We ran r2SCAN+rVV10 on the reaction Te (adatom) + Si (top layer) → Te (top layer) + Si (adatom) (incorporation of an adatom) on clean Si(001)-2×1 at an in-plane strain of −3.0% (2.22 nm² surface cell) and found that its mean length of the Te atom's bonds to the host (as an adatom) is 2.52 Å and its mean length of the Te atom's bonds to the host (in the top layer) is 2.62 Å.